isolated neutral Mn–Pb atom pair, lowest electronic state found, relative to the separated-atom limit by scalar-relativistic PBE0 (remark: not checked against measurements) -> interatomic potential at 0.8 Å 470.9 eV, interatomic potential at 0.9 Å 294.7 eV
isolated neutral Sc–Ti atom pair, lowest electronic state found, relative to the separated-atom limit by scalar-relativistic CCSD(T) (remark: not checked against measurements) -> interatomic potential at 1.3 Å 18.85 eV, interatomic potential at 1.4 Å 11.41 eV, interatomic potential at 1.5 Å 6.618 eV, interatomic potential at 1.6 Å 3.668 eV, interatomic potential at 1.8 Å 0.779 eV
isolated neutral F–Cu atom pair, lowest electronic state found, relative to the separated-atom limit by scalar-relativistic LDA (remark: not checked against measurements) -> interatomic potential at 1 Å 27.32 eV, interatomic potential at 1.1 Å 13.01 eV, interatomic potential at 1.2 Å 4.490 eV, interatomic potential at 1.3 Å -0.423 eV, interatomic potential at 1.4 Å -3.128 eV, interatomic potential at 1.5 Å -4.511 eV
isolated neutral Kr–Hg atom pair, lowest electronic state found, relative to the separated-atom limit by scalar-relativistic MP2 (remark: not checked against measurements) -> interatomic potential at 3 Å 0.206 eV, interatomic potential at 3.25 Å 0.056 eV, interatomic potential at 3.5 Å -0.006 eV